Computed values

Formula; Space group; Functional; Magnetic moment [μB/atom]
tetragonal AuNpN; P4/nmm, #129; r2SCAN; 0.99
tetragonal dimolybdenum nitride; -; r2SCAN; 0.00
orthorhombic TaV2C; C222_1, #20; r2SCAN; 0.00
Cd4OS3; Pmn21; r2SCAN; 0.00